crystal & symmetry & system & theory & DOS within ~0.4 eV of E_F [states/eV per atom] & spin polarization ratio near the Fermi energy [%] & maximum local spin moment [μ_B] \\
\hline
WMo2VSe8 & P-6m2 & +1.5% biaxial strain in the (0001) plane, other dimensions held & PBE+D3(BJ) & 0.163 & -25.46 & 0.833 \\